First-principles data

According to r2SCAN+D3(BJ), a neutral V_Ta center in Al4TaTi (space group I-4m2, #119) (24-atom supercell, referenced to the pure elements) has a formation energy of 1.27 eV.